At the PBEsol level, hafnium zirconium titanium oxide (Hf6ZrTiO16) (space group Amm2) shows a V/N of 11 Å^3/atom.

At the GFN1-xTB (tight binding) level, Al4P3As (space group I2_12_12_1) shows a V/N of 21 Å^3/atom.